First-principles data

MnZnGa (space group P4/nmm, No. 129) | GGA-PBEsol (remark: without LO-TO splitting) | highest Γ-point phonon frequency: 258 1/cm
Hg5Se4Te (space group R3m), +1.2% uniaxial strain along [0001] | SevenNet-0 (machine-learned potential) | frequency of the lowest Γ-point optical mode (negative values denote imaginary frequencies): 14.14 1/cm
Sb2CrO2Te3 (space group I4/mmm, No. 139) | BEEF-vdW | magnetic moment per atom: 0.34 μB per atom
Mg2AgZnHg2 (space group C2/m) | r2SCAN meta-GGA | mean Zn–neighbor distance (6 nearest neighbors): 2.702 Å | mean Hg–neighbor distance (6 nearest neighbors): 2.808 Å
antiperovskite Mg3NAs, under 10 GPa | GGA-PBEsol | calculated band gap: 1.53 eV
ordered In0.25Al0.75Sb0.5P0.5 (space group P3m1, No. 156), +1% axial strain in the [1-100] direction | revTPSS | calculated direct band gap: 0.237 eV
BiGaO2S (space group P4mm) | DFT-LDA | bulk modulus K: 113 GPa
Ta3Al2Si4 (space group C2, No. 5) | PET-MAD-S 1.6 (machine-learned potential) (remark: without LO-TO splitting) | highest Γ-point phonon frequency: 385 1/cm
Be2Zn3SSe4 (space group R3m) | r2SCAN+D3(BJ) (remark: doubtful: it includes the strain energy of another functional's geometry) | E_form: -0.87 eV atom⁻¹
ScIrCoIn (space group F-43m, No. 216) | SevenNet-l3i5 (machine-learned potential) | V/N: 16.2 A^3/atom
BaMgB2O5 (space group C2, No. 5) | HSE12s | bulk modulus K: 58 GPa
CdPbSn2Te4 (space group P2/m) | HSE06 hybrid DFT | calculated band gap: 0.00 eV
NbRu2Ti (space group Fm-3m, No. 225) | PET-MAD-S 1.6 (machine-learned potential) | V/N: 15.4 A^3/atom
Sr2CaSbBr2Cl (space group P4/mmm, No. 123) | PBEsol+D3 | electron band mass: 0.35 m_e
2H-tin disulfide, biaxially strained by +1.6% in the (10-10) plane | HSE06+D3 | calculated band gap: 2.40 eV [measured: unstrained SnS2 (P-3m1): band gap = 2.17 eV]
Bi2InTe3SeCl (space group Cm, No. 8) | r2SCAN meta-GGA | mean electronic dielectric constant ε∞: 12.10 | directionally averaged long-wavelength refractive index: 3.479
PbSnSSe (space group R-3m, No. 166), biaxially strained by -1% in the (0001) plane | r2SCAN meta-GGA | E(ε) − E(0): 1.375 meV per atom | mean in-plane stress σ∥ (positive = tensile): -0.823 GPa
Y2GeS (space group R-3m, No. 166) | HSEsol (remark: without LO-TO splitting) | highest Γ-point phonon frequency: 251 1/cm
ordered Ge0.5Si0.5C (space group R3m, No. 160), +1% [0001] uniaxial strain, lateral dimensions fixed | B3LYP | calculated band gap: 1.79 eV
Ba3Sc4O9 (space group R-3) | rigid-ion Morse (force field) (remark: without LO-TO splitting) | highest Γ-point phonon frequency: 835 1/cm
Rb2KInIBr3 (space group Pm, No. 6) | r2SCAN meta-GGA (remark: doubtful) | hole effective mass mh* harmonically averaged over directions: 2.026 m_e
ordered Sc0.5In0.25Ga0.25N (space group Cmmm, No. 65), biaxially strained by +3.6% in the (100) plane | r2SCAN meta-GGA | V/N: 12.0 A^3/atom
TaGe (space group I41md, No. 109) | HSE06 hybrid DFT | E_form: -0.06 eV atom⁻¹
Sr2Pd (space group I4/mmm) | DFT-LDA | E_form: -0.38 eV atom⁻¹